Computed values

RuIr3Si2 [Pmc21, orthorhombic] | mBEEF | electronic DOS in a window of about ±0.4 eV centered on the Fermi energy 0.486 states/eV per atom
Nb5MoSn2 [P-4m2, tetragonal] | BEEF-vdW | electronic DOS in a window of about ±0.4 eV centered on the Fermi energy 1.038 states/eV per atom